With rev-vdW-DF2, we obtain for H2O on C6H6-precovered Mo(110) (1.7 C6H6/nm²) (periodic surface cell of 1.75 square nanometres) a d_min(O–Mo), adsorbate O to surface Mo of 2.37 angstrom and a length of the O–H bond in the adsorbed state of 0.99 angstrom.
With DD-r2SCAN, we obtain for substitutional Cl on the N site in aluminium nitride (AlN) (spin state with total moment 1 μB for defect charge +1 and 0 μB for defect charge 0, metastable form of the defect at charge 0) a charge-state transition level (+1/0) referenced to the VBM of 5.86 eV and a charge-state transition level (+1/0) under the CBM of 0.78 eV.
With LDA on r2SCAN+rVV10 geometries, we obtain for a free-standing (101) film of 8 cation layers cut from polar orthorhombic (Pca21) ZrO2 (polar axis c, with 3 × (O replaced by 2 F) on each face per 37 Å² cell) (remark: not checked against measurements; includes the effect of the field from its faces' net charge; it may have no barrier to the lower form; only metastable) an energy with respect to the bulk monoclinic (P21/c) phase and isolated HF and H2O molecules at 0 K of -225.8 meV per cation.
With r2SCAN ΔSCF on r2SCAN+rVV10 geometries, we obtain for an N atom (bonded to 2 C and Hf, and to Si of the surface) of intact adsorbed Hf(NEtMe)4 on amorphous SiO2 with 4.1 F atoms/nm² (0.69 nm⁻² coverage) (remark: not checked against measurements; one small patch, and a learned potential made the glass; the surface is metastable, as it has a lower form) a N 1s core-level shift relative to N bonded to 2 C and one Hf in gas-phase Hf(NEtMe)4 of 1.98 eV, a N 1s binding energy shift excluding final-state screening, with respect to N bonded to 2 C and Hf in gas-phase TEMAHf of 2.44 eV and a final-state contribution to the N 1s core-level shift relative to N bonded to 2 C and Hf in gas-phase Hf(NEtMe)4 of -0.46 eV.
With DD-r2SCAN, we obtain for substitutional Re on the Mg site in magnesia (MgO) (μ_tot(q = +2) = 3 μB, μ_tot(q = +1) = 2 μB) a charge-state transition level (+2/+1) referenced to the VBM of 4.72 eV and a charge-state transition level (+2/+1) under the CBM of 3.90 eV.
With HSE06, we obtain for substitutional Mo on the Ti site in rutile titania (P42/mnm, tetragonal) (charge 0, spin 1, about C2h symmetry, nucleus: Ti with 6 O at 1.93 to 1.98 Å, 3.58 Å from the atom with the most spin, mean of 2 alike) (remark: hardly checked against measurements for such a metal) a principal titanium-47 hyperfine parameter closest to zero of -0.68 MHz, a ⁴⁷Ti principal hyperfine coupling constant (intermediate in magnitude) of -1.05 MHz, a principal value of A(⁴⁷Ti) with the largest magnitude of -1.71 MHz and a core-polarization contribution to the ⁴⁷Ti isotropic hyperfine coupling of 0.74 MHz.
With rev-vdW-DF2, we obtain for Co/Si-terminated CoSi2(110) with adsorbed SiH3SiH2SiH2 (remark: a bond is so stretched that an adsorbate may be little more than its pieces; some starts fell apart, so it may be short-lived) a minimum Si-Si bond length between adsorbate and surface of 2.34 angstrom, a d_min(Si–Co), adsorbate Si to surface Co of 2.35 angstrom, a d_min(H–Co), adsorbate H to surface Co of 1.53 angstrom, a maximum Si-H bond length within the adsorbate of 1.89 angstrom and a longest Si-Si bond length in the adsorbate of 2.47 angstrom.
With r2SCAN with semicore states, we obtain for an In atom (bonded to 5 O at 2.02 to 2.17 Å) in amorphous oxide with a metal composition of In:Ga:Zn = 10:1:1 (non-defective cell, melt-quench realization 5) (remark: such values missed their lab check, which had only other elements; a learned potential made the glass) a quadrupole coupling constant C_Q of ¹¹⁵In of -261 MHz.
Calculations on substitutional Cu on the Si site in β-carborundum (3C polytype, -1 charge state, S = 1, approximately C_3v symmetry) with PBEsol on HSE06 geometries yield a total spin population on the C atoms of 1.33 electrons, a total spin population on the Cu atoms of 0.49 electrons and a total spin population on the Si atoms of 0.18 electrons.
With r2SCAN on r2SCAN+rVV10 geometries, we obtain for a P atom (in Cl2P; bonded to 2 Cl, and to Si of the surface) of reacted PCl3 (split into Cl2P (on Si) and Cl (on Si)) on Si(100)-(2×1), with one OH and one H on each dimer, and every OH on the same side of the row (coverage 0.85 per nm²) (remark: the surface is metastable, as it has a lower form; other products may be lower) a ground-state Bader charge of P of 0.57 e.
With PBEsol, we obtain for polar o-phase Hf0.5Zr0.5O2 (Pca21, No. 29) with anion-site fractions of 3.12% N and 3.12% F (cell and ions relaxed to zero stress, single Hf16Zr16O60N2F2 SQS cell, single-domain state, 1 along the long axis, 3 along P measured from the fluorite phase) (remark: not checked against measurements) a piezoelectric coefficient e33 of -1.13 C/m², a piezoelectric coefficient e31 of -1.44 C/m², a piezoelectric coefficient e32 of -1.45 C/m², a piezoelectric coefficient e15 of -0.24 C/m² and a piezoelectric coefficient e24 of 0.65 C/m².
Calculations on the reaction Al-O + NH3 → Al-NH2 + H-O of one molecule with one Al-O bond in Al2SiO5 glass (one site selected for a low-lying transition state and product, d(Al–O) = 1.72 Å, ∠Al–O–Al = 169°, attacked Al with 4 O neighbors, leaving O with 2 Al) with transition-state theory on r2SCAN+rVV10 (remark: not checked against measurements; a learned potential made the glass; other bonds change too; the search is unsure in glasses with a metal; the attacked bond doesn't fully break; no tunnelling or back reaction) yield a log10(r/s⁻¹) for the per-bond rate r at 400 °C and an equilibrium gas pressure of 1 bar of 2.7 and a log10(r/s⁻¹) for the per-bond rate r at 900 °C and an equilibrium gas pressure of 1 bar of 6.0.
With r2SCAN+rVV10, we obtain for wurtzite GaN with Mg on 8.33% of the cation sites and Ti on 8.33% of the cation sites ((0001) film at -2% biaxial strain, one quasi-random Ga40Mg4Ti4N48 cell, lowest unconstrained path found for polarization reversal in 48 formula units) (remark: not checked against measurements) an energy barrier for polarization reversal of 114.4 meV per formula unit.
Calculations on an O atom (bonded to 2 In and 1 Ga; 3.03 Å from the defect) at interstitial H (charge -1; as H on metal; nearest metals Ga at 1.7 Å, In at 2.3 Å, Ga at 2.9 Å, Ga at 3.2 Å and In at 3.3 Å) in In-Ga-O in the amorphous phase (In:Ga at. ratio 3:1) with LAK on r2SCAN geometries (remark: such values missed their lab check; a learned potential made the glass; usually not the lowest form at this charge) yield a C_Q(¹⁷O) of 2.92 MHz.
With RPBE//rev-vdW-DF2, we obtain for 5 MoI4 + 3 SiHCl3 + 3 H2 → Mo5Si3 + 10 I2 + 9 HCl (Mo5Si3 solid, all other species gaseous) (remark: this method missed its lab check, putting depositions too far uphill) a reaction energy from total electronic energies of 9.73 eV, a Gibbs reaction energy at 200 °C, all gases at 1 bar each of 5.28 eV, a Gibbs reaction energy at 300 °C, all gases at 1 bar each of 4.40 eV and a Gibbs reaction energy at 400 °C, all gases at 1 bar each of 3.54 eV.
With r2SCAN, we obtain for an O atom (bonded to 3 In and 1 Ga; 2.51 Å from the defect) at an O vacancy (charge +2; the missing O was bonded to 1 In, 2 Ga and 1 Zn; nearest metals In at 1.9 Å, Ga at 2.2 Å, Zn at 2.2 Å, Ga at 2.3 Å and Zn at 2.9 Å) in amorphous oxide with a metal composition of In:Ga:Zn = 2:1:1 (remark: not checked against measurements; a learned potential made the glass; without the cell's charged background, about 0.2 eV higher per unit of positive charge; with the core hole its sign may differ) an initial-state chemical shift of the O 1s binding energy from its mean in the defect-free film of 0.69 eV and an initial-state ΔBE(O 1s) vs. the same atom without the defect of 0.42 eV.
Calculations on Y migration by the vacancy mechanism in HfB2 (P6/mmm) (on Hf's site, paired with a vacancy of Hf) with RPBE on r2SCAN geometries (remark: not checked against measurements; activation energies built on it missed their lab check) yield an E_m in the (001) plane of 6.26 eV, an upper bound on the barrier to 3D long-range migration, E_m of 9.06 eV and an E_saddle,max (solute hops) − E_min (solute–vacancy pair) of 5.07 eV.
With LC-ωPBE-D3(BJ)/SMD//B3LYP-D4, we obtain for the wet-chemical step in which aqueous OH⁻ breaks the Si-Br bond on post-halogen-etch silicon (modeled as the cluster Si(SiH3)3-Br) (no-adduct direct mechanism, +1 explicit H2O, 1 M etchant) (remark: this method missed its lab check; with so few waters the separated reactants lie too high, so the etchant seems too reactive) a Gibbs free energy of the reactant complex relative to the separated reactants at 25 °C of 33.0 kJ/mol and a ΔG of the product complex vs. separated reactants (25 °C) of -109.3 kJ/mol.
Calculations on the gas-phase dissociation Pt(CO)3(PMe3) → Pt(CO)2(PMe3) + CO with ωB97M-V//ωB97X-D3(BJ) (remark: not checked against measurements) yield a 0 K bond dissociation energy of 0.72 eV.
With HSE06, we obtain for a Si vacancy near the interface of Si2N2O on Si(001) (3.5 Å into the Si from interface 1, at a site bonded to 4 Si) (remark: one site in one model; a broken-symmetry spin state; this method missed its lab check) a one third of the trace of the 29Si hyperfine tensor A, atom with the most spin, charge state +1 of -216.9 MHz.
Calculations on O-doped BAs (F-43m, 3.12% of As sites substituted, 1.1×10²¹ cm⁻³) (periodic doping, neutral dopants in a C_2v configuration, cell held at the pristine r2SCAN size and shape, no spin-orbit interaction) with TASK on r2SCAN geometries (remark: not checked against measurements; another form is close in energy, and other methods may prefer it) yield a doped-to-undoped conduction band velocity ratio at the filling level for one electron per dopant, corrected for supercell band folding of 0.89, a Bloch spectral weight of the unfolded CB where E_F would lie if each dopant donated one electron of 73 %, an O character of the conduction band at the Fermi level corresponding to one electron per dopant of 0.8 % and a host CB weight on the substitution site before doping (at E_F for one electron per dopant) of 1.8 %.
Calculations on Re on Ga's site in α-Ga2O3 (R-3c) with r2SCAN with HSE06 band edges (remark: spin-orbit coupling matters here, and is left out; less sure for a partly filled d or f shell; an unsure finite-size correction; the host's gap may be too narrow) yield a charge-state transition level (+4/+3) referenced to the VBM of 1.41 eV and a charge-state transition level (+4/+3) under the CBM of 3.23 eV.
With HSE06 on r2SCAN geometries, we obtain for an O atom (neighbours Zn at 1.88 Å (which has 4 O), Ga at 1.88 Å (4 O), Zn at 2.07 Å (3 O), Zn at 2.25 Å (4 O); 2.67 Å from the defect) at interstitial H (charge -1; as H on metal; nearest metals Zn at 1.6 Å, Zn at 1.8 Å, Ga at 2.9 Å, Zn at 3.2 Å and Zn at 3.3 Å) in Ga-Zn-O in the amorphous phase (Ga:Zn at. ratio 1:1) (remark: such values missed their lab check; a learned potential made the glass; usually not the lowest form at this charge; the sign means little, as η is near 1) a C_Q(¹⁷O) of 4.29 MHz and a η (EFG) of 0.95.
With DD-PBE0 on HSE06 geometries, we obtain for the complex formed by substitutional Ca on the Hf site and substitutional S on the O site in baddeleyite-type hafnium dioxide (S = 1/2 center of charge -1 and roughly C1 symmetry, on the O site coordinated by 3 Hf at 2.08 Å on average) (remark: this charge is never the stable one) a total spin population on the Ca atoms of 0.02 electrons, a total spin population on the Hf atoms of 0.00 electrons, a total spin population on the O atoms of 0.40 electrons and a total spin population on the S atoms of 0.58 electrons.